Simulation summary

Compound, Functional, Remark, First-neighbour W distance at the step foot [Å], QTAIM charge at the foot of the step [e], Absolute Hirshfeld spin moment at the foot of the step [μB]
Pd adatom at a close-packed W(110) step, r2SCAN+rVV10, the slab's magnetism may be an artefact, 2.58, -0.57, 0.00